Computed values

DFT-HSE06 run on 4H-SiC (space group P63mc), Sc on Si's site next to interstitial F, 4H polytype, charge +1, spin 1/2, on the quasi-cubic site of Si, about Cs symmetry, nucleus: Si with 4 C at 1.84 to 1.97 Å and 1 Sc at 2.60 Å, 1.88 Å from the atom with the most spin (remark: the isotropic part lacks core polarization) finished: ²⁹Si principal hyperfine coupling constant (smallest in magnitude) = 18.5 MHz, middle principal silicon-29 HFC value by magnitude = 21.4 MHz, ²⁹Si A-tensor eigenvalue of greatest magnitude = 23.1 MHz